{"compound": "CuIn5S4Se4", "space_group": "P-42m", "method": "DFT-r2SCAN", "E_form [eV atom⁻¹]": -0.7}
{"compound": "IrNi3Pt5", "space_group": "P31m", "method": "DFT-PBEsol", "E_form [eV atom⁻¹]": 0.0}
{"compound": "MgLuYAl", "space_group": "F-43m", "method": "DFT-HSE06", "E_form [eV atom⁻¹]": -0.3}
{"compound": "H6IrPbRb", "space_group": "P3m1", "method": "DFT-PBEsol", "E_form [eV atom⁻¹]": -0.2}
{"compound": "In3Ir2Ta3", "space_group": "P-62m", "method": "vdW-DF-cx", "remark": "doubtful: it includes the strain energy of another functional's geometry", "E_form [eV atom⁻¹]": -0.2}
{"compound": "AlNaS2", "space_group": "P-4m2", "method": "DFT-PBEsol", "E_form [eV atom⁻¹]": -1.2}
{"compound": "Mg2S2Te3Zn3", "space_group": "R3m", "method": "DFT (LDA)", "E_form [eV atom⁻¹]": -0.7}
{"compound": "Sr2AuP", "space_group": "R-3m", "method": "DFT-r2SCAN", "E_form [eV atom⁻¹]": -1.0}
{"compound": "CrMnAl", "space_group": "I4mm", "method": "DFT-HSE06", "E_form [eV atom⁻¹]": 0.7}
{"compound": "AgSbSn", "space_group": "F-43m", "method": "OFR2", "E_form [eV atom⁻¹]": 0.1}
{"compound": "B2PSb", "space_group": "I-42d", "method": "DFT-r2SCAN", "E_form [eV atom⁻¹]": 0.0}
{"compound": "As2In4PSb", "space_group": "P-4m2", "method": "r²SCAN-L", "E_form [eV atom⁻¹]": -0.3}
{"compound": "Al3Cu2Ta", "space_group": "P4mm", "method": "DFT-HSE06", "remark": "doubtful: it includes the strain energy of another functional's geometry", "E_form [eV atom⁻¹]": -0.1}
{"compound": "CdIrPbRh", "space_group": "F-43m", "method": "DFT-r2SCAN", "E_form [eV atom⁻¹]": 0.1}
{"compound": "Pd2Ni2GeSi", "space_group": "P4mm", "method": "DFT-r2SCAN", "E_form [eV atom⁻¹]": -0.5}
{"compound": "N3P3Rb2", "space_group": "Fmmm", "method": "DFT (LDA)", "remark": "doubtful: it includes the strain energy of another functional's geometry", "E_form [eV atom⁻¹]": 0.0}
{"compound": "Na2Te5", "space_group": "C2/m", "method": "DFT-PBEsol", "E_form [eV atom⁻¹]": -0.4}
{"compound": "Br2CdCl2K2", "space_group": "I4/mmm", "method": "WC", "E_form [eV atom⁻¹]": -1.6}
{"compound": "In2MgO6Si", "space_group": "R-3", "method": "DFT-r2SCAN", "E_form [eV atom⁻¹]": -2.3}
{"compound": "Ca2N3V", "space_group": "C2/c", "method": "DFT (LDA)", "remark": "doubtful: it includes the strain energy of another functional's geometry", "E_form [eV atom⁻¹]": -1.6}
{"compound": "CCuV2", "space_group": "R-3m", "method": "DFT-HSE06", "remark": "doubtful: it includes the strain energy of another functional's geometry", "E_form [eV atom⁻¹]": -0.3}
{"compound": "AgZnZr", "space_group": "I4mm", "method": "DFT-PBEsol", "E_form [eV atom⁻¹]": -0.2}
{"compound": "BaMgSc", "space_group": "Imma", "method": "AM05", "remark": "doubtful: it includes the strain energy of another functional's geometry", "E_form [eV atom⁻¹]": 0.2}
{"compound": "SnTaNbO6", "space_group": "Cm", "method": "DFT-PBEsol", "E_form [eV atom⁻¹]": -2.4}
{"compound": "AsKLi2S4", "space_group": "I-42m", "method": "DFT-PBEsol", "E_form [eV atom⁻¹]": -0.9}
{"compound": "SnPb5SiO8", "space_group": "Imm2", "method": "MACE-MPA-0+D3(BJ) (machine-learned potential)", "E_form [eV atom⁻¹]": -1.7}
{"compound": "Co4MgY", "space_group": "F-43m", "method": "DFT-HSE06", "E_form [eV atom⁻¹]": -0.2}
{"compound": "C4Nb3Ta3", "space_group": "Amm2", "method": "AM05", "E_form [eV atom⁻¹]": -0.2}
{"compound": "C3InNSi3", "space_group": "Pm", "method": "PET-OMat-S (machine-learned potential)", "E_form [eV atom⁻¹]": -0.2}
{"compound": "Hf3NbC4", "space_group": "Cmmm", "method": "r²SCAN+rVV10", "E_form [eV atom⁻¹]": -1.1}
{"compound": "RhIn2", "space_group": "I4/mcm", "method": "BEEF-vdW", "E_form [eV atom⁻¹]": -0.3}
{"compound": "LiSeTeY", "space_group": "R3m", "method": "DFT (LDA)", "E_form [eV atom⁻¹]": -1.5}